- h-BN (space group P63/mmc), interstitial Ar: r2SCAN+rVV10 argon Bader net charge at a total defect charge of 0 -0.04 e
- [CeO(H2O)6]²⁺(aq), pentagonal-bipyramidal geometry, singlet state: ωB97M-V/SMD//B3LYP-D4 with 12 explicit outer waters ⟨Σq_IAO⟩ of the outer waters 0.62 e